DFT results

single H2O inserted into amorphous In-Ga-Zn oxide (2:1:2 cation ratio) as an intact molecule or an OH pair, charge 0, as two hydroxyls, with O bonded to Zn at 1.90 Å, In at 2.18 Å, and O bonded to Zn at 2.06 Å, Zn at 2.16 Å, Zn at 2.22 Å by r2SCAN (remark: a learned potential made the glass) -> maximum harmonic wavenumber ν̃_max of the defect atoms, host held fixed 3666 cm^-1, avg. Bader charge per atom of that O -1.29 e
the C11b MoSi2(110) / 2 atomic planes of rock-salt TiN(001) / C11b MoSi2(110) junction, listed from the bottom up, matched at 6:12:6 surface cells, strained by up to 2.5%, each crystal's close-packed rows turned from the last one's by 3° then 3° by r2SCAN (remark: this method missed its lab check; an idealized interface) -> W$_{ad}$ between TiN and the overlying MoSi$_{2}$ 1.27 J/m2
gas-phase reaction AlH3(NEtMe2) → AlH2(NEtMe2) + H by ωB97M(2)//PBE0-D3(BJ) (remark: not checked against measurements) -> bond dissociation enthalpy (BDE) at 298 K 372.6 kJ/mol
W in Im$\bar{3}$m, W-site Zr at the energy barrier top for 1/2[1$\bar{1}$1] shear on (110) by r2SCAN -> Bader charge on Zr at the site closest to the fault plane 1.29 e, nearest-neighbor distance of Zr on the site nearest the fault plane 2.801 angstrom, QTAIM charge of Zr at a site remote from the fault 1.30 e, Zr nearest-neighbour distance far from the fault plane 2.788 angstrom, relaxation volume Ω$_{rel}$ in the bulk-like region distant from the fault 4.2 Å³
ethylenediamine-mediated hydrolysis of the Si–O linkage in the SiO$_{2}$ model compound Si(OSiH$_{3}$)$_{2}$(OH)-OSiH$_{3}$ under aqueous conditions, 1 M etchant, 3 more waters treated explicitly, associative channel by ωB97M-V/C-PCM//B3LYP-D4 (remark: this method missed its lab check) -> Gibbs energy of activation at 25 °C taken as the largest increase from the reactants or any preceding minimum 52.6 kJ/mol, log₁₀(k$_{TST}$/s⁻¹) per bond (25 °C, [etchant] = 1 M) 3.6
NH$_{2}$/NH-terminated β-Si$_{3}$N$_{4}$(0001) (6.0 NH$_{2}$/nm², 6.0 NH/nm²), etch step (*N)2(*NH)ZrF + HF(g) → (*N)2ZrF2···*NH2 (HF adding across the Zr-N back bond (to *NH); Zr in place of the reacting Si atom; the site also has a dative bond to *NH), periodic slab with a lateral area of 1.50 nm² by r2SCAN+rVV10 -> Δμ$_{z}$ per cell (surface with adsorbed products − initial surface, z pointing out of the surface) -0.16 e Å
a free-standing (011) film of 8 cation layers cut from polar orthorhombic (Pca21) ZrO2, polar axis c, with 1 × (O replaced by N on the positive face and H⁺ added on the negative face) per 38 Å² cell by one-shot HSE06 on r2SCAN+rVV10 orbitals and geometries (remark: not checked against measurements) -> specific surface energy (mean of both faces, relative to the crystal and free NH3 and H2O at 0 K) 1.68 J/m2, energy with respect to the bulk monoclinic (P21/c) phase and isolated NH$_{3}$ and H$_{2}$O molecules at 0 K 557.3 meV per cation, parent bulk phase energy with the monoclinic (P21/c) bulk set to zero 62.4 meV per cation
Si-N bond breaking by acid hydrolysis (H$_{3}$O⁺ in water, Si3N4 cluster model Si(NH$_{2}$)$_{2}$F-NHSiH$_{3}$), 1 M etchant, 6 more waters treated explicitly, associative channel by ωB97M-V/C-PCM//B3LYP-D4 (remark: this method missed its lab check; in ωB97M-V/SMD it lies below a neighboring minimum, so is no barrier from that side) -> ΔG‡ of TS2 (2 H transfers) measured from the separated reactants at 25 °C -14.7 kJ/mol, relative Gibbs energy of TS5 (H transfer, 25 °C, separated reactants = 0) -39.6 kJ/mol